Computed values

Within r2SCAN meta-GGA, monoclinic Zn₂PdO₃ (P2/m, monoclinic) is found to have a shear modulus μ of 38 GPa and a Young modulus of 103 GPa.
rhombohedral Au₂HgIn₂Sn (R3m, rhombohedral) was studied in r2SCAN meta-GGA, where its shear modulus μ equals 14 GPa and its Young modulus equals 39 GPa.